Computed values

When Sc on Hf's site next to Ta on Hf's site in HfO2 (Pca21) (in its lowest form at each charge) is calculated with r2SCAN (remark: its two charges lie on unlike sites or axes; not checked against measurements), the (0/-1) level relative to the valence band maximum is 4.11 eV, the pressure coefficient of ε(0/-1) − E$_{V}$ is 16 meV/GPa and the rate of change with pressure of E$_{C}$ − E$_{T}$ for the (0/-1) level is -5 meV/GPa.
When an O atom (bonded to 3 In and 1 Zn; 2.88 Å from the defect) at an O vacancy holding one H (charge -1; as H on metal; the missing O was bonded to 2 In and 2 Zn; nearest metals Zn at 1.9 Å, In at 1.9 Å, Zn at 2.1 Å, In at 2.4 Å and Zn at 2.7 Å) in indium zinc oxide (amorphous, 1 In per 3 Zn) is calculated with HSE06 on r2SCAN geometries (remark: such values missed their lab check; a learned potential made the glass; it may ionize in a larger cell; metals trap two of the electrons, and in HSE06 such forms are almost never as stable as charge +1; the sign means little, as η is near 1), the ¹⁷O QCC (C_Q) is 3.36 MHz.
When WOCl$_{4}$ + Si$_{2}$Cl$_{6}$ → WO(SiCl$_{3}$)Cl$_{3}$ + SiCl$_{4}$ (silylation, gas phase) is calculated with transition-state theory with Eckart tunneling on PBE0-D3(BJ)//ωB97X-D3(BJ) (remark: not checked against measurements), the common logarithm of the high-pressure limiting rate coefficient in cm³ molecule⁻¹ s⁻¹ at 100 °C is -43.1, the common logarithm of the high-pressure limiting rate coefficient in cm³ molecule⁻¹ s⁻¹ at 200 °C is -37.3, the common logarithm of the high-pressure limiting rate coefficient in cm³ molecule⁻¹ s⁻¹ at 300 °C is -33.6 and the common logarithm of the high-pressure limiting rate coefficient in cm³ molecule⁻¹ s⁻¹ at 400 °C is -30.9.
We ran PBEsol on polar orthorhombic (Pca21) HfO2 with Er on 6.25% of the cation sites and compensating vacancies on 1.56% of the O sites ((001) film at 0% biaxial strain, one quasi-random Hf30Er2O63 cell, lowest unconstrained path found for polarization reversal in 32 formula units) (remark: not checked against measurements; the path passes a structure below both polar states) and found that its ferroelectric switching energy barrier is 31.0 meV per formula unit.
We ran r2SCAN ΔSCF on r2SCAN+rVV10 geometries on a surface W atom (bonded to H and 10 W; level with the adsorbate-free surface's top heavy atom; one of 3 alike) beside reacted SiH2 (split into Si (on W) and 2 × H (on W)) on bare W(110) (coverage 0.88 per nm²) (remark: its lab check passed, but had no case like this; other products may be lower) and found that its W 4f7/2 BE (vs. E$_{F}$, one-point calibration to experiment) is 31.18 eV, its W 4f7/2 relative binding energy (substrate line set to zero) is -0.21 eV, its W 4f7/2 CLS in the initial-state approximation, relative to the substrate peak is -0.08 eV and its W 4f7/2 final-state shift vs. the substrate line is -0.13 eV.
We ran r2SCAN on HSE06 geometries on the vacancy-boron pair (VO–BMg) in MgO (magnesium oxide) (charge +2, spin 1/2, about Cs symmetry, nucleus: O with 6 Mg at 2.08 to 2.13 Å, 2.08 Å from the atom with the most spin, mean of 2 alike) (remark: in a test radical the isotropic part was over 25% off the all-electron value) and found that its ¹⁷O isotropic hyperfine coupling constant is -20.3 MHz and its ¹⁷O dipolar hyperfine coupling T (A∥ = a$_{iso}$ + 2T) is -3.73 MHz.
We ran LAK on r2SCAN geometries on MgZnO$_{2}$ (Pmc21) with 6.25% of the Zn sites occupied by In (1.3×10²¹ cm⁻³) (non-SOC calculation, ordered alloy host at its undoped r2SCAN lattice constants, periodic neutral impurity array) (remark: not checked against measurements) and found that its Fermi level relative to the conduction band minimum of the undoped host at the same electron concentration with a jellium background is 1.086 eV.
We ran HSE06 on O vacancy with 2 added Cl atoms near the amorphous Al$_{2}$O$_{3}$/amorphous InGaZnO$_{4}$ interface (depth in a-Al$_{2}$O$_{3}$ = 0.6 Å, relative to interface 1) (remark: one site in one model; a lower structure may be missing; its depth differs with its charge; not checked against measurements) and found that its energy released on binding 2 free Cl atoms at constant charge +2 is 0.47 eV and its energy released on binding 2 free Cl atoms, for E$_{F}$ = E$_{VBM}$ of amorphous InGaZnO$_{4}$ is 0.47 eV.
We ran r2SCAN+rVV10 on single Sr atom on free-standing monolayer 1H-MoSe$_{2}$ with a V_MoSe6 vacancy complex (one Mo and its six Se neighbours missing) (at its final position after adsorption) (remark: this method missed its lab check) and found that its d$_{⊥}$ from the sheet mid-plane is 1.85 Å.
When niobium impurity at the (10$\bar{1}$3)[1$\bar{2}$10] symmetric tilt boundary in hexagonal close-packed ruthenium (solute on the Ru site 3.6 Å away from the interface plane, boundary area of 0.67 nm² per solute atom) is calculated with r2SCAN (remark: this method missed its lab check), the ΔE$_{seg}$ (bulk Ru substitutional reference, negative = exothermic segregation) is -0.04 eV.
When the (0001) surface of ZnO (P63mc) (wurtzite structure, 20.9 Å slab, relaxed in the 1×1 cell, cut between atomic planes 1.98 Å apart, with Zn outermost on one side and O on the other, on the side cut with Zn outermost, for the O atom 0.46 Å below the outermost atom) is calculated with r2SCAN (remark: may depend on the slab's thickness), the outward relaxation relative to the bulk-terminated position is 0.06 Å, the displacement parallel to the surface from the ideal bulk site is 0.00 Å, the partial charge from Bader analysis is -1.28 e and the minimum O-Zn distance is 1.925 Å.
When InAlP2 (P-4m2) with Se on 3.12% of the P sites (6.8×10²⁰ cm⁻³) (ordered alloy, periodic array of neutral dopants, at the undoped r2SCAN lattice, no spin-orbit coupling) is calculated with TASK on r2SCAN geometries (remark: the same calculation in HSE06 missed its lab check; the band edge that is followed isn't the host's outermost in this method), the calculated Δ(E$_{C}$ − E$_{V}$) of the pristine host with the same density n of jellium-compensated electrons is -0.033 eV.
When the iron interstitial ($\mathrm{Fe_{i}}$) in zircon-type hafnium silicate is calculated with HSE06 (remark: a lower state may be missing; this method missed its lab check), the max. stable charge state q is 3 e and the lowest stable charge state q is -2 e.
When tetragonal (P42/nmc) ZrO$_{2}$ co-doped with 12.5 at.% Sc and 6.25 at.% W (cation basis) (0 GPa, Zr$_{26}$Sc$_{4}$W$_{2}$O$_{64}$ quasirandom supercell, single configuration) is calculated with r2SCAN+rVV10 (remark: not checked against measurements), the calculated bandgap energy (counting any defect levels) is 3.35 eV.
When sphalerite-structure AlN:(Li,P) with 8.33 at.% Li and 8.33 at.% P relative to all cations (0 GPa, Al$_{40}$Li$_{4}$P$_{4}$N$_{48}$ quasirandom supercell, single configuration) is calculated with HSE06 on r2SCAN+rVV10 geometries (remark: this method missed its lab check), the calculated bandgap energy (counting any defect levels) is 2.29 eV.
We ran r2SCAN+rVV10 on the removal of one surface atom as H2O(g) on bare SrO-terminated tetragonal SrTiO$_{3}$(001) after adsorption of 5.0 HCl per nm² (A = 1.21 nm² per surface cell) (remark: not checked against measurements; a rebuilt layer, which a real surface needn't reach; an upper bound) and found that its E$_{removal}$ (easiest site found, any ligands from the surface) is 1.90 eV.
When Zn replacing Cu at the Σ5 [001](210) symmetrical tilt boundary of fcc Cu (0 K tensile test normal to the GB at fixed cross section, one Zn solute per 0.14 nm² of GB, bicrystal model with 30 sites, 3.6 Å smallest width and 12 Å GB spacing, elongation relative to the clean bicrystal, tension positive) is calculated with r2SCAN, the σ$_{nn}$(ε = 18%) is 18.2 GPa and the σ$_{nn}$(ε = 19.5%) is 18.4 GPa.
When an interfacial N-vacancy–F complex in the coherently strained Al$_{0.25}$Ga$_{0.75}$N/GaN(0001) heterostructure (1.0 Å into the Al0.25Ga0.75N from interface 1, the Ga face, (0001), of GaN against Al0.25Ga0.75N) is calculated with r2SCAN (remark: one site in one model; shallow levels aren't counted), the most stable defect charge state with the Fermi energy at the valence-band maximum of GaN is 2 e and the q (E$_{F}$ at GaN CBM) is 0.00 e.
When an O atom (bonded to 2 In and 2 Zn; 2.52 Å from the defect) at an O vacancy holding one H (charge -1; as H on metal; the missing O was bonded to 1 In and 3 Zn; nearest metals Zn at 1.7 Å, In at 1.8 Å, Zn at 2.2 Å, Zn at 2.5 Å and Zn at 3.5 Å) in amorphous In-Ga-Zn oxide (In:Ga:Zn = 1:1:2) is calculated with r2SCAN (remark: such values missed their lab check; a learned potential made the glass; it may ionize in a larger cell; metals trap two of the electrons, and in HSE06 such forms are almost never as stable as charge +1), the ¹⁷O QCC (C_Q) is 2.80 MHz and the electric field gradient asymmetry parameter is 0.38.
When substitutional fluorine on the oxygen site (FO) in sinoite (disilicon dinitride oxide) (μ$_{tot}$(q = +1) = 0 μB, μ$_{tot}$(q = 0) = 1 μB) is calculated with HISS (remark: one charge is never the lowest (negative U); from an extrapolated curve; such values missed their lab check), the ΔE$_{rel}$ at q = 0, initial geometry q = +1 is 3.25 eV.
We ran HSE06 on r2SCAN geometries on a Zn atom (bonded to 4 O; 3.85 Å from the defect) at interstitial H (charge +1; as a hydroxyl; nearest metals Ga at 2.4 Å, Zn at 2.5 Å, Ga at 3.0 Å, Ga at 3.1 Å and Ga at 3.2 Å) in gallium zinc oxide (amorphous, 5 Ga per 1 Zn) (remark: such values missed their lab check; a learned potential made the glass) and found that its C_Q (e²qQ/h) of ⁶⁷Zn is -22.2 MHz.
When an O atom (bonded to 2 Ga and 1 Zn; to 2 Ga and 2 Zn without the defect; 3.40 Å from the defect) at interstitial H (charge -1; as H on metal; nearest metals Zn at 1.6 Å, Zn at 2.2 Å, Zn at 2.4 Å, Zn at 2.8 Å and Ga at 2.8 Å) in gallium zinc oxide (amorphous, 1 Ga per 1 Zn) is calculated with LAK on r2SCAN geometries (remark: such values missed their lab check; a learned potential made the glass; usually not the lowest form at this charge; includes a lasting rearrangement of the glass), the ¹⁷O QCC (C_Q) is 4.09 MHz.
We ran r2SCAN ΔSCF on r2SCAN+rVV10 geometries on a surface Si atom (bonded to 3 N, and to C of the adsorbate; 0.3 Å below the adsorbate-free surface's top heavy atom) beside reacted hexafluoroacetylacetone (enol) (split into C5HF6O2 (on N and Si) and H (on N)) on bare β-Si$_{3}$N$_{4}$ (0001) surface (areal coverage of 0.67 per square nanometer) (remark: its lab check passed, but had no case like this; the surface is metastable, as it has a lower form; other products may be lower) and found that its Si 2p3/2 BE (vs. E$_{vac}$ of the adsorbate-free surface, one-point calibration to experiment) is 107.15 eV, its Si 2p3/2 relative binding energy (substrate line set to zero) is 0.34 eV, its Si 2p3/2 CLS in the initial-state approximation, relative to the substrate peak is 0.37 eV and its Si 2p3/2 final-state shift vs. the substrate line is -0.03 eV.
When an ordered monolayer of the phosphonic acid C6H7O3P (R-PO(OH)2 → RPO3H* + H*, R = phenyl, H* on a surface anion) on bare β-Ga2O3(010) (4.37 molecules per nm², 3 per cell) is calculated with optB88-vdW on rev-vdW-DF2 geometries (remark: this kind of calculation missed its lab check; such changes were mostly too negative; protons moved, so the layer isn't quite the equation's product), the ΔWF upon coating (vacuum-level offset, band bending not included) is -1.35 eV.